Computed values

am-HfO2 with a surface OH concentration of 6.7 per nm², O atom (bonded to C, and to Hf of the surface) of intact adsorbed HCOOH, 0.84 nm⁻² coverage
functional: r²SCAN ΔSCF on r²SCAN+rVV10 geometries
remark: its lab check passed, but had no case like this; one small patch, and a learned potential made the glass; at best metastable, as a reacted form is lower; less sure, as electrons probably drifted into a level that the hole pulls down
O 1s XPS binding energy referred to the vacuum level of the surface before adsorption and calibrated to a single measured peak: 537.60 eV
O 1s binding energy shift relative to the substrate peak: 3.25 eV
ΔBE_final(O 1s) vs. substrate peak: 1.39 eV

am-SiO2 with a surface OH concentration of 4.1 per nm², surface O atom (bonded to Si, and to B of the adsorbate; 0.8 Å below the adsorbate-free surface's top heavy atom; one of 2 alike) beside the adsorbed product of the step O-H* + O-BCl2* → (O)2BCl* + HCl (earlier: BCl3 binds at O-H and loses Cl as HCl), 0.69 nm⁻² coverage
functional: HSE06 ΔSCF on r²SCAN+rVV10 geometries
remark: its lab check passed, but had no case like this; one small patch, and a learned potential made the glass; the surface is metastable, as it has a lower form; the product may have lower forms
O 1s XPS binding energy referred to the vacuum level of the surface before adsorption and calibrated to a single measured peak: 538.42 eV
O 1s binding energy shift relative to the substrate peak: 0.25 eV

a-Al2O3 between two Mo(110) contacts (6.2 extra O/nm²), O atom (bonded to 4 Al at 1.79 to 2.13 Å; 3.4 Å into the amorphous Al2O3 from the electrode's outer plane) in a stack
functional: r²SCAN ΔSCF
remark: atoms' shifts narrowly missed their lab check; one small model of the interface; the stack has a lower, rebuilt form; the oxide's binding energies are probably too high
O 1s binding energy relative to the Fermi level, calibrated to one measured line: 532.27 eV

am-Al2O3 with a surface OH concentration of 7.2 per nm², surface O atom (bonded to H and 2 Al; donating an H bond to O; 2.5 Å below the adsorbate-free surface's top heavy atom) beside reacted CF3COOH (split into C2F3O2 (on Al) and H (on O)), 0.90 nm⁻² coverage
functional: r²SCAN ΔSCF on r²SCAN+rVV10 geometries
remark: its lab check passed, but had no case like this; one small patch, and a learned potential made the glass; the surface is metastable, as it has a lower form; other products may be lower
O 1s XPS binding energy referred to the vacuum level of the surface before adsorption and calibrated to a single measured peak: 538.15 eV
O 1s binding energy shift relative to the substrate peak: 2.12 eV
initial-state contribution to the O 1s core-level shift relative to the substrate peak: 1.52 eV
ΔBE_final(O 1s) vs. substrate peak: 0.60 eV

H/Si(111) (1 ML, one H on each top Si), O atom (bonded to Ru; one of 2 alike) of intact adsorbed RuO4, 0.87 nm⁻² coverage
functional: r²SCAN ΔSCF on r²SCAN+rVV10 geometries
remark: its lab check passed, but had no case like this; at best metastable, as a reacted form is lower; a bond of the surface opens; less sure, as electrons probably drifted into a level that the hole pulls down
O 1s XPS binding energy referred to the vacuum level of the surface before adsorption and calibrated to a single measured peak: 534.85 eV